According to DFT (PBEsol), CrFeTe2 in P-3m1 (remark: without LO-TO splitting) has a top zone-centre optical mode of 224 cm⁻¹.
According to PET-MAD-S 1.6 (machine-learned potential), ScInN2 in R-3m has an elastic modulus C44 of 89.94 GPa.
At the DFT-LDA level, a (110)-oriented surface of chalcopyrite CuGaSe2 (5.9 Å thick film) shows an ionization energy of 5.6 eV.
At the DFT (PBEsol) level, neutral Fe on the As site in FeAsCl in Pmn2_1 (periodic cell with 24 atoms) shows a M_tot per cell of 3 μ_B and a largest local magnetic moment (spin contribution) of 2.591 μ_B.
According to DFT-LDA, a (11-20)-oriented surface of PbSiGe2 in R3m (6.3 Å thick film) has a work function Φ of 4.7 eV.
At the PW91 level, a (001)-oriented surface of C54 TiSi2 (4.2 Å thick film) (remark: doubtful: it includes the strain energy of another functional's geometry) shows a surface energy per unit area of 1.8 J/m^2.
At the AM05 level, a (10-10)-oriented surface of InGa2P3 in P6_3mc (3.4 Å thick film) shows an ionization energy of 5.2 eV.
According to DFT (PBE), a thin film exposing the (110) face of AlAs (thickness ≈ 10 Å, Sb substituted for the outermost As) has a CBM depth below vacuum of 4.4 eV.
According to DFT (PBEsol), a (101)-oriented surface of La2Pd2Cd in P4/mbm (5.3 Å thick film) (remark: doubtful) has an average DOS within approximately ±0.2 eV of the Fermi level of 0.707 states/eV per atom.
According to r2SCAN meta-GGA, A15 Mo3Ge in Pm-3n has an average DOS within approximately ±0.4 eV of the Fermi level of 0.471 states/eV per atom.
According to DFT (PBE), a W atom occupying a vanadium lattice site in V2NbC3 in P-3m1 (12.5% W doping) has a unit cell dimension a of 3.047 Å, a c-axis lattice parameter of 7.399 Å, an average nearest-neighbor distance at the 6-coordinate dopant site of 2.145 Å and a volume change per atom of 1.477 %.
At the PW91 level, a (110)-oriented surface of FeCoPd2 in Pmmm (4.4 Å thick film) shows an average DOS within approximately ±0.2 eV of the Fermi level of 1.115 states/eV per atom, a degree of spin polarisation around E_F of -70.58 % and a largest local magnetic moment (spin contribution) of 3.255 μ_B.